DFT results

LuAl3C3 (#194) (in the ScAl3C3 lattice) was studied in optB88-vdW, where its calculated band-gap energy equals 0.00 eV.
Within PBEsol, β-Li2SO4 (P21/c) (-0.75% uniaxial strain along [010]) is found to have a strain energy per atom of 0.108 meV/atom and a uniaxial tensile stress (negative in compression) of -0.386 GPa.